DFT results

crystal	case	theory	remark	result
180° domain wall on the (10-10) plane in wurtzite MgS	zigzag IDB* between domains of opposite polarity	r2SCAN+rVV10	-	mean bond distance around Mg atoms in the domain interior 2.445 Å; ⟨d(Mg)⟩ at the DW 2.442 Å; average bond distance around Mg in the transition state of domain-wall migration 2.429 Å
TiO₂:Mg (rutile, 1 Mg_Ti + 1 V_O in 8 f.u.)	most stable configuration found, cell and ions fully relaxed, Cm symmetry	r2SCAN+rVV10	not checked against measurements	average bond length d_av of Mg 1.989 Å; shortest Mg–ligand distance 1.973 Å; effective number of nearest neighbors around Mg 5; maximum magnesium offset with respect to its site in the ideal structure 0.14 Å; average bond length d_av of Ti 1.931 Å; shortest Ti–ligand distance 1.745 Å
TiO₂ (anatase, 16 f.u.) with Mg on 1 of the Ti sites and F on 2 of the O sites	lowest in energy of the arrangements tried, cell shape and volume relaxed, space group C2	r2SCAN+rVV10	not checked against measurements	average bond length d_av of Mg 1.976 Å; shortest Mg–ligand distance 1.934 Å; effective number of nearest neighbors around Mg 5.8; maximum magnesium offset with respect to its site in the ideal structure 0.01 Å; average bond length d_av of Ti 1.941 Å; shortest Ti–ligand distance 1.780 Å
wurtzite MgO with 3 Be for Mg in 16 formula units	lowest-energy ordering sampled, stress-free Pm structure	r2SCAN+rVV10	not checked against measurements; the wurtzite cell's phonons weren't tested	average bond length d_av of Mg 2.016 Å; effective number of nearest neighbors around Mg 4.7; average bond length d_av of Be 1.684 Å; effective number of nearest neighbors around Be 3.7